According to PET-OMAD-S (machine-learned potential), LiAg (Fd-3m) has an E_form of -0.14 eV/atom.

According to r2SCAN, Fe₂BaSi₂N (I4/mmm) has an E_form of -0.46 eV/atom.

At the r2SCAN level, SnAu₄Y (P6/mmm) shows an E_form of -0.47 eV/atom.

According to HSE06, ordered Ga₀.₅Al₀.₅As₀.₂₅Sb₀.₇₅ (Cm) has an E_form of -0.31 eV/atom.

At the SevenNet-l3i5 (machine-learned potential) level, Al₂HfSi (I4/mmm) shows an E_form of -0.42 eV/atom.

According to MACE-MPA-0 (machine-learned potential), ZnNbTi (Imm2) (remark: doubtful: it relaxed to a cell whose proportions differ from the given one's by over 8%) has an E_form of -0.04 eV/atom.

According to HSE06, ordered Ba₀.₅Sr₀.₅Zn₂ (P6/mmm) (remark: doubtful: it includes the strain energy of another functional's geometry) has an E_form of -0.18 eV/atom.

According to PBEsol, ordered AlP₀.₄As₀.₂Sb₀.₄ (R3m) has an E_form of -0.30 eV/atom.